Within r²SCAN, ScCoGa3 in Pm-3m is found to have an average volume per atom of 15.0 Å³/atom.

tetragonal Al2TeSe2 in I4_1md, no. 109 was studied in rev-vdW-DF2, where its average volume per atom equals 28.3 Å³/atom.

tetragonal Pr4SiSe3 in I4/mmm, no. 139 was studied in r²SCAN, where its average volume per atom equals 27.8 Å³/atom.

Within DFT-LDA, BaCuSn2 in Cmcm is found to have an average volume per atom of 25.4 Å³/atom.